First-principles data

Formula	Symmetry	Case	Theory	Remark	Highest phonon wavenumber at q = 0 (without LO–TO splitting) [cm-1]
Li2NaInCl6	R3	(10-10) in-plane biaxial strain of -2.4%, no out-of-plane cell relaxation	r2SCAN meta-GGA	without LO-TO splitting	303
YAu5	P-62m	-	PET-OMat-S (machine-learned potential)	without LO-TO splitting	165
NbRh	P4/mmm	shear strain of +2.4% between the [100] and [001] directions	DFT (PBEsol)	without LO-TO splitting	223
Ga2SnSi3O11	P1	-	rVV10	without LO-TO splitting	1038
Rb2SrIn	P4/mmm	-	PET-OMat-S (machine-learned potential)	without LO-TO splitting	78
Sn2CGe	P63mc	under biaxial strain of -2.4% in the (10-10) plane	PET-OMat-S (machine-learned potential)	without LO-TO splitting	513
Mo3SSe4Te	Cm	under biaxial strain of -3.6% in the (100) plane	PET-OMat-S+D3(BJ) (machine-learned potential)	without LO-TO splitting	409
Ca2AlTaO6	Fm-3m	-	SG4	without LO-TO splitting	911